Within PBEsol, adsorbed atomic Se on the (111) surface of copper (Cu) (space group Fm-3m) (non-reconstructed (332) vicinal, 11.7 Å terraces separated by close-packed type-B steps with triangular microfacets, Se atoms 7.6 Å apart along the step, each binding 2 step-edge, 1 step-bottom and 2 terrace Cu) (remark: not checked against measurements) is found to have a relative energy ΔE with respect to the most favorable terrace site of -0.38 eV.